First-principles data

* 4H-silicon carbide, Ti(Si)-Si(C) associate, 4H polytype, charge +3, spin 1/2, on the quasi-cubic site of C and the quasi-cubic site of Si, about Cs symmetry, nucleus: C with 4 Si at 1.87 to 1.90 Å, 3.74 Å from the atom with the most spin, mean of 2 alike: r²SCAN on HSE06 geometries (remark: the ground state is unsure; in a test radical the isotropic part was over 25% off the all-electron value) isotropic HFCC for ¹³C 4.04 MHz, dipolar ¹³C hyperfine coupling constant T (A∥ = a_iso + 2T) 1.59 MHz
* diamond (carbon), B(C)-Al(C) associate, charge -1, spin 1/2, about C3v symmetry, nucleus: C with 3 C at 1.50 to 1.51 Å and 1 Al at 1.78 Å, 2.98 Å from the atom with the most spin, mean of 3 alike: HSE06 hybrid DFT isotropic HFCC for ¹³C 9.73 MHz, dipolar ¹³C hyperfine coupling constant T (A∥ = a_iso + 2T) 3.10 MHz, ∫(ρ↑ − ρ↓) dV over the atom's Voronoi cell 0.021 electrons, atomic s spin population ρ_s (PAW sphere) 0.002 electrons, spin-up minus spin-down p occupation in the atom's PAW sphere 0.013 electrons